Calculated properties

At the r²SCAN level, Al2Mo3O12 (Ia-3d) (window: 120 400) shows a strongest Raman line between 120 and 400 cm⁻¹ of 303 cm⁻¹, a scattering efficiency of the strongest Raman line between 120 and 400 cm⁻¹ of 74.7 10⁻⁹ per cm and steradian, a scattering efficiency of all the Raman lines between 120 and 400 cm⁻¹, longitudinal ones aside of 88.9 10⁻⁹ per cm and steradian and a share of the strongest Raman line between 120 and 400 cm⁻¹ in the spectrum's area of 13 %. At the r²SCAN level, NaAuSn2Cl6 (Pa-3) (window: 120 400) shows a strongest Raman line between 120 and 400 cm⁻¹ of 334 cm⁻¹, a scattering efficiency of the strongest Raman line between 120 and 400 cm⁻¹ of 455.7 10⁻⁹ per cm and steradian, a scattering efficiency of all the Raman lines between 120 and 400 cm⁻¹, longitudinal ones aside of 1008.3 10⁻⁹ per cm and steradian, a share of the strongest Raman line between 120 and 400 cm⁻¹ in the spectrum's area of 22 % and a highest vibration at Γ, without the longitudinal shift of 342 cm⁻¹. According to r²SCAN, ZrO2 (Pbcn) (remark: with a line 95% as strong at 353 cm⁻¹) has a strongest Raman line between 120 and 400 cm⁻¹ of 251 cm⁻¹.